Computed values

Within PBE+D3, ordered AlAs0.75Sb0.25 in P3m1, no. 156 is found to have an E_form of -0.38 eV atom⁻¹.
Within PBEsol, FeCoB2 in Pmc21, no. 26 is found to have an E_form of -0.45 eV atom⁻¹.